Computed values

RbScFeN2 (space group P-4m2, no. 115) / r²SCAN (remark: not the ground state) / net spin moment 0.78 Bohr magnetons per atom
InGa2PAs2 (space group P3m1, no. 156) / HSE / theoretical energy band gap 0.88 eV
ordered Ga0.2Al0.8As (space group Cm, no. 8), -3% uniaxial deformation along [001], cell otherwise fixed / r²SCAN (remark: doubtful) / me* 0.32 m₀
ordered AlP0.25As0.5Sb0.25 (space group R3m, no. 160) / GGA-PBE / directionally averaged hole effective mass (harmonic mean) 0.259 m₀
CoPd3Ni2Si3 (space group P3m1, no. 156) / MACE-MPA-0 (machine-learned potential) / heat of formation -0.27 eV/atom
Mn3Co6Ga2Si (space group P-3m1, no. 164) / GGA-PBE (remark: doubtful: the average over energy may be far from the value at the Fermi level itself, and can even change the other way) / spin polarization P close to the Fermi level 72.05 %
Mg2PCl (space group P-4m2, no. 115) / GGA-PBE / theoretical density 1.694 g/cm³ / average distance from each atom to its closest neighbor 2.562 Å / length of lattice vector a 4.000 Å / lattice parameter c 7.046 Å / ⟨dNN⟩ (Mg site, 4-fold coordination) 2.678 Å
Ru2NiAl3 (space group Cmmm), +1.5% biaxial strain in the (001) plane / LDA (remark: doubtful: the average over energy may be far from the value at the Fermi level itself, and can even change the other way) / density of states N(E) averaged over approximately EF ± 0.2 eV 0.288 states/eV per atom
Ge5C3 (space group P-43m, no. 215) / GFN1-xTB (tight binding) / theoretical Vickers hardness (Hv, empirical model) 10.29 GPa / longitudinal sound velocity vl (polycrystalline) 6.252 km s⁻¹ / aggregate shear-wave velocity VS 3.549 km s⁻¹ / elastic Debye temperature θD 473.1 K
LaYOsMg (space group F-43m, no. 216) / GGA-PBE (remark: doubtful; without LO-TO splitting) / highest-frequency Γ mode without LO–TO splitting 195 cm^-1
Al2PAs (space group P3m1), +3% biaxial strain in the (0001) plane / HSE06@PBE / theoretical smallest valence-to-conduction band gap at the same k-point 2.076 eV
NaAg3I4 (space group P-43m, no. 215) / GGA-PBE / length of lattice vector a 6.748 Å / theoretical density 4.617 g/cm³ / average distance from each atom to its closest neighbor 2.901 Å